At the r2SCAN level, FeN2 in Pnnm shows a lattice parameter along the a axis of 3.814 Å, a b of 4.601 Å and a length of lattice vector c of 2.571 Å. At the r2SCAN level, Ta3NbS8 in Immm shows an average DOS within approximately ±0.4 eV of the Fermi level of 0.493 states/eV per atom. According to PET-OMat-S (machine-learned potential), LaAgMo2O8 in I-4 has an elastic constant C44 of 18.06 GPa, a ν (Hill average) of 0.356, an aggregate compressional wave velocity V_P of 4.285 km/s, a transverse sound velocity v_t of the polycrystalline aggregate of 2.027 km/s and a Θ_D (elastic) of 279.0 K. At the HSE06 level, the (100) surface of LaMnFeSi2 in I-4m2 (4.0 Å film) shows an average DOS within approximately ±0.2 eV of the Fermi level of 0.337 states/eV per atom, a near-E_F spin polarization of 4.90 % and a largest atomic spin magnetic moment of 4.126 μB. At the r2SCAN level, the (110) surface of Ta3VW4 in P4/mmm (4.5 Å film) shows an average nearest-neighbor distance of 2.592 Å, a slab thickness between the outermost nuclei of 2.203 Å and a shortest nearest-neighbor distance of 2.463 Å. At the HSE06+D3(BJ) level, AgC4N3 in Ima2 shows a calculated energy gap of 4.69 eV. At the PBEsol level, Mg4Au3In in R-3m shows an E_f of -0.47 eV atom⁻¹. According to r2SCAN+rVV10, a sheet of GeBiSbTe4 in C2/m (1 layer) has an average nearest-neighbor distance of 2.984 Å, a vertical distance between the top and bottom atoms of 10.96 Å, a lattice parameter along the a axis of 4.284 Å and a b of 7.434 Å.